*CF3CO → *CF2CO + *F over Ir(211) | r²SCAN+rVV10//rev-vdW-DF2 (remark: not checked against measurements) | reaction energy relative to isolated adsorbed species, without coadsorbate interactions -0.41 eV
*HCOO → *HCO + *O over Mo(321) | optB88-vdW//rev-vdW-DF2 (remark: not checked against measurements) | reaction energy relative to isolated adsorbed species, without coadsorbate interactions -1.14 eV
reaction Al(C2H5)2(EtCp)* → Al(C2H5)(EtCp)* + C2H5* on Al-terminated RuAl(100) | RPBE//rev-vdW-DF2 (remark: this method puts whole depositions too far uphill) | reaction energy relative to isolated adsorbed species, without coadsorbate interactions -0.23 eV
CNC(CH3)NC(ads) → CNC(CH2)NC(ads) + H(ads) on Rh(111) at an O precoverage of 9.9 nm⁻², supercell area of 1.01 nm² | optB88-vdW//rev-vdW-DF2 (remark: not checked against measurements; the layer rearranges into a higher form than its reference, and a lower one may exist; the search may have missed a lower arrangement of the layer) | reaction energy relative to isolated adsorbed species, without coadsorbate interactions 1.11 eV